Measurements on Si0.5Ge0.5 (alloy, amorphous) find an optical gap of 1.45 eV (film, hydrogenated a-Si,Ge:H, about 50 at.% Ge, glow discharge, Tauc plot). Within HSE06, the point defect V_Si^{0} (site 1 of 2) in GeSi in P-4m2, no. 115 (64-atom simulation cell) is found to have a calculated largest energy gap near the Fermi level of 0.264 eV. MoO4Zr in I41/amd, no. 141 was studied in PBEsol, where its average electron effective mass equals 0.82 m₀. Within MACE-MPA-0 (machine-learned potential), the (101) surface of TiCo5Al4 in P4/mmm (5.6 Å film) is found to have a surface energy γ of 2.53 J/m². Within HSE06, Pd substituting for Y in AlB2-type YB2 in P6/mmm (1 in 18) (remark: doubtful) is found to have a substitutional energy of 2.02 eV. The point defect Pt_Y^{0} in PtRhSi2Y in P4/nmm, no. 129 (40-atom simulation cell) was studied in SG4, where its average DOS within approximately ±0.4 eV of the Fermi level equals 0.364 states/eV per atom. The (101) surface of B2C2Y in I4/mcm, no. 140 (6.4 Å slab) was studied in r²SCAN, where its WF equals 3.02 eV. Within HSE06, the point defect La_W in delta-tungsten mononitride (with 25% lanthanum) is found to have an average DOS within approximately ±0.4 eV of the Fermi level of 0.239 states/eV per atom. The (11-20) surface of IrSr2Zn in R3m, no. 160 (19.5 Å slab) was studied in MACE-MPA-0 (machine-learned potential), where its surface energy γ equals 0.61 J/m². Within r2SCAN+SOC, the (110) surface of NbTi in P4/mmm, no. 123 (12.1 Å slab) is found to have an average DOS within approximately ±0.2 eV of the Fermi level of 1.470 states/eV per atom. The point defect N_i^{0} in C3Nb2Ta4 in P31m, no. 157 (27-atom simulation cell) was studied in PBEsol, where its average DOS within approximately ±0.4 eV of the Fermi level equals 0.339 states/eV per atom. Within MS-B86bl, the point defect Au_Pd in Ag5Pd in Cmmm, no. 65 (sublattice concentration 1/6) (remark: doubtful) is found to have an average DOS within approximately ±0.4 eV of the Fermi level of 0.279 states/eV per atom. As2OSe2 in C2/m, no. 12 was studied in rev-vdW-DF2, where its V/N equals 20.9 A^3/atom. A thin (10-10)-oriented layer of PtSi2Y3Zn3 (thickness ≈ 12 Å, indices referred to the ordered cell, Lu substituted for the outermost Y) was studied in AM05, where its calculated electronic band gap equals 0.00 eV. Within rVV10, a two-dimensional structure of OTeZr in P4/nmm, no. 129 (thickness 1 layer) is found to have an average electron effective mass of 1.37 m₀. The point defect V_N^{0} (site 1 of 3) in C3N5Ti8 in P-1, no. 2 (32-atom simulation cell) was studied in r2SCAN+rVV10, where its average DOS within approximately ±0.4 eV of the Fermi level equals 0.330 states/eV per atom. A neutral N interstitial in V2Pd in Fd-3m (24-atom cell, Pd-rich) was studied in MACE-MPA-0 (machine-learned potential), where its defect formation enthalpy ΔH_f equals -0.07 eV. Within PET-MAD-S 1.6 (machine-learned potential), N3Sc2Y in Cmcm, no. 63 is found to have a frequency of the lowest Γ-point optical mode (negative values denote imaginary frequencies) of 154.8 1/cm. Within PBEsol, a neutral Cl vacancy (site 2 of 3) in Hg2AsCl2 in C2/m (40-atom cell) (remark: doubtful: a label or description may not fit the structure that was computed) is found to have a calculated largest energy gap near the Fermi level of 1.282 eV. Within r²SCAN, LaNiP in P63/mmc, no. 194 is found to have an average DOS within approximately ±0.4 eV of the Fermi level of 0.519 states/eV per atom. Within HSE06, a neutral O vacancy in layered antiperovskite Li7O2Br3 in I4/mmm (24-atom cell, from the pure elements) is found to have a defect formation enthalpy ΔH_f of 6.56 eV. The (110) surface of Zr2Ag3 in I4/mmm (9.5 Å film) was studied in EAM (force field), where its surface energy γ equals 1.20 J/m². Within r²SCAN, the (10-10) surface of GaNiPtSc in P63mc, no. 186 (3.6 Å slab) is found to have a surface energy γ of 2.06 J/m². A thin (110)-oriented layer of Mo4Nb4W3 (thickness ≈ 9 Å, indices referred to the ordered cell, Cr substituted for the outermost W) was studied in HSEsol, where its calculated electronic band gap equals 0.00 eV. The (100) surface of La3Ni in Pnma (3.5 Å film) was studied in r²SCAN, where its surface energy γ equals 1.02 J/m².